Computed values

At the SevenNet-0 (machine-learned potential) level, orthorhombic KMgZn3AsO3 in Amm2 (remark: doubtful: the cell and its end members may not have kept one structure) shows an excess enthalpy over a mechanical mixture of P-6m2 KZn4AsO3 and P-6m2 KMg4AsO3 of 12.95 meV atom⁻¹. At the hybrid DFT (HSE06) level, KMg2Zn2AsO3 in Amm2 (remark: doubtful: it includes the strain energy of another functional's geometry) shows an excess enthalpy over a mechanical mixture of P-6m2 KZn4AsO3 and P-6m2 KMg4AsO3 of -34.87 meV atom⁻¹.